First-principles data

Formula & Symmetry & System & Method & Remark & Result \\
\hline
LaHg$_5$ & P6/mmm, #191 & - & LDA & doubtful: it includes the strain energy of another functional's geometry & formation energy -0.26 eV per atom \\
MgCd$_2$ZnO$_4$ & Amm2, #38 & biaxially strained by -2.4% in the (001) plane & PBEsol & - & lattice constant a 3.289 Å; lattice constant b 6.561 Å; lattice constant c 10.14 Å; density 5.745 g/cm³; mean distance to the nearest neighbour 2.024 Å; shortest distance from O to its first shell of neighbours 1.970 Å \\
YNi$_4$P$_2$ & P4$_2$/mnm, #136 & - & PBE & - & largest spin moment on one atom 0.000 μB \\
hexagonal CrSc$_2$SiN$_4$ & P$\bar{6}$m2, #187 & - & PW91 & doubtful: it includes the strain energy of another functional's geometry & formation energy -0.79 eV per atom \\
Pb$_9$Si$_7$ & Cm, #8 & - & PBEsol & - & formation energy 0.44 eV per atom \\
potassium iodide (KI) & - & isolated sheet & r2SCAN & - & ionization energy 6.06 eV \\
Zr$_2$VN$_3$ & C2/m, #12 & +2% (001) biaxial strain, out-of-plane dimension fixed & PBEsol & - & theoretical band gap 0.00 eV \\
Ga$_3$P$_2$As & Imm2, #44 & - & PW91 & - & theoretical smallest direct gap 0.977 eV \\
HfZrSi2O8 & I-4m2 & -1.5% biaxial strain in the (001) plane & HSE06@PBE & - & theoretical band gap 7.08 eV \\
YHF & F$\bar{4}$3m, #216 & P = 12 GPa & optB86b-vdW & - & density of states within about 0.2 eV of the Fermi level 0.371 states/eV per atom; mean Fermi velocity 4.717 10⁵ m/s \\
TiZrGe$_2$O$_8$ & I$\bar{4}$m2, #119 & - & PBEsol & - & density 5.131 g/cm³; mean distance to the nearest neighbour 1.801 Å; lattice constant a 6.549 Å; lattice constant c 6.224 Å; mean distance from the Ti site to its 8 nearest neighbours 2.124 Å \\
CoCuAl & F$\bar{4}$3m, #216 & biaxially strained by +1% in the (111) plane & PBE & - & magnetic moment 0.23 μB per atom \\
silicon(IV) oxide (SiO$_2$) & C2/c, #15 & -4.5% [010] uniaxial strain & PBEsol & doubtful & hole mass (harmonic mean over directions) 3.547 m_e \\
TlAlAs$_2$ & P4/mmm, #123 & - & r2SCAN & doubtful: it relaxed to a cell whose proportions differ from the given one's by over 8% & theoretical band gap 0.00 eV \\
hcp metallic silver & P6$_3$/mmc, #194 & biaxially strained by -3% in the (0001) plane & SCC-DFTB (tight binding) & without LO-TO splitting & highest zone-center phonon 112 cm⁻¹ \\
Pb$_4$SnSe$_3$Te$_2$ & Cm, #8 & - & PBE & without LO-TO splitting & highest zone-center phonon 139 cm⁻¹ \\
Cs$_2$SnPbI$_6$ & P4/mmm, #123 & - & PBEsol & - & volume 47.6 Å³ per atom \\
B2 AuZn & Pm$\bar{3}$m, #221 & - & SCAN & doubtful & mean Fermi velocity 15.76 10⁵ m/s \\
GaAl$_4$As$_5$ & R3m, #160 & - & PET-MAD-S 1.6 (machine-learned potential) & - & volume 22.9 Å³ per atom \\
GeSc$_2$SeTe$_3$ & Imm2, #44 & +0.8% [010] uniaxial strain & LAK & - & theoretical smallest direct gap 0.716 eV \\
Os$_2$B$_3$C & Pmn2$_1$, #31 & - & PBE & - & volume 9.1 Å³ per atom \\
Ni$_3$Te$_2$ & P2$_1$/m, #11 & +1% (001) biaxial strain, out-of-plane dimension fixed & PBEsol & - & density of states within about 0.2 eV of the Fermi level 0.828 states/eV per atom; energy relative to the unstrained cell 1.902 meV/atom; mean in-plane stress, positive in tension 2.038 GPa \\
SnP & I4mm & - & PBE & - & lowest optical phonon at the zone centre (negative if imaginary) 188.9 cm⁻¹ \\
Sr$_2$TiPbO$_6$ & P4/mmm, #123 & - & PBEsol & - & volume 13.5 Å³ per atom \\